{"formula": "Al₂Sr₃Se₆", "sg": "I4/mmm", "xc": "HSE", "calculated band gap [eV]": 0.00}
{"formula": "Pd₇Sr", "sg": "Fm3̄m", "case": "constrained to the CaPd₇ lattice", "xc": "HSE", "calculated band gap [eV]": 0.00}
{"formula": "AgPdRhHf", "sg": "Pmmm", "xc": "HSE12", "calculated band gap [eV]": 0.00}
{"formula": "TiPb₂SiO₆", "sg": "P4/mmm", "xc": "WC", "calculated band gap [eV]": 0.95}